Computed values

Compound  Space group  System  Method  Remark  net unpaired spin inside the atomic Voronoi polyhedron [electrons]
β-Si3N4  P63/m  interstitial Ta, charge +3, spin 1, about S6 symmetry, nucleus: Si with 4 N at 1.71 to 1.80 Å, 3.48 Å from the atom with the most spin, mean of 6 alike  r2SCAN on HSE06 geometries  -  0.005
monoclinic zirconium dioxide  #14  fluorine atom occupying an oxygen lattice site (FO), charge 0, spin 1/2, on the O site with 3 Zr at a mean 2.09 Å, about C1 symmetry, nucleus: Zr with 7 O at 2.06 to 2.25 Å, 3.41 Å from the atom with the most spin  DD-PBE0 on HSE06 geometries  -  0.034
4H-silicon carbide  #186  magnesium atom occupying a silicon lattice site (MgSi), 4H polytype, charge +1, spin 3/2, on the quasi-cubic site of Si, about C3v symmetry, nucleus: C with 4 Si at 1.88 to 1.90 Å, 2.93 Å from the atom with the most spin, mean of 3 alike  r2SCAN on HSE06 geometries  -  0.054
zinc-blende Si$_{0.5}$Ge$_{0.5}$  #216  germanium–silicon divacancy (VGe–VSi), an ordered alloy, charge -2, spin 1, about Cs symmetry, nucleus: Si with 3 Ge at 2.41 to 2.51 Å, 4.33 Å from the atom with the most spin, mean of 2 alike  PBEsol on HSE06 geometries  not a gapped ground state in this method  0.049
silicon-I  -  zinc-zinc pair (ZnSi–ZnSi), charge -1, spin 1/2, about C2h symmetry, nucleus: Si with 4 Si at 2.35 to 2.36 Å, 3.81 Å from the atom with the most spin, mean of 4 alike  r2SCAN on HSE06 geometries  probably depends on the cell's size  0.016
monoclinic HfO2  P21/c  B on Hf's site, charge +1, spin 1, about C1 symmetry, nucleus: Hf with 7 O at 2.03 to 2.20 Å, 4.39 Å from the atom with the most spin  r2SCAN on HSE06 geometries  a lower, rearranged state exists  -0.013
sinoite (disilicon dinitride oxide)  -  oxygen antisite on the nitrogen site (ON), charge -2, spin 1/2, about C1 symmetry, nucleus: Si with 2 O at 1.71 to 1.75 Å and 2 N at 1.75 to 1.81 Å, 2.83 Å from the atom with the most spin  PBEsol on HSE06 geometries  this charge is never the stable one  0.174
zinc-blende indium(III) phosphide  -  oxygen atom occupying a phosphorus lattice site (OP), charge 0, spin 1/2, about Td symmetry, nucleus: P with 4 In at 2.56 Å, 7.23 Å from the atom with the most spin, mean of 12 alike, the lower in isotropic coupling's size of 2 such  DD-PBE0 on HSE06 geometries  -  0.001
low quartz (silicon dioxide)  -  carbon-gallium pair (CSi–GaSi), charge 0, spin 1/2, about C1 symmetry, nucleus: Si with 4 O at 1.61 to 1.62 Å, 3.52 Å from the atom with the most spin  r2SCAN on HSE06 geometries  -  0.000
HfZrO4  Pc  vacancy of O next to a vacancy of Zr, polar orthorhombic phase, Hf and Zr in alternate (001) planes, charge -3, spin 1/2, on the O site with 1 Hf and 2 Zr at a mean 2.11 Å, about C1 symmetry, nucleus: Hf with 7 O at 2.03 to 2.28 Å, 3.5 Å from the atom with the most spin  r2SCAN on HSE06 geometries  -  0.010
rutile stannic oxide  -  aluminum atom occupying a tin lattice site (AlSn), charge +1, spin 1, about C1 symmetry, nucleus: Sn with 6 O at 2.06 to 2.08 Å, 4.67 Å from the atom with the most spin  DD-PBE0 on HSE06 geometries  -  0.000